## C2 Pb1 Si1 (R3m, no. 160)
PBE results
atomic volume: 14 Å^3/atom

## Sn3PbSi (R3m)
PBE results
atomic volume: 34 Å^3/atom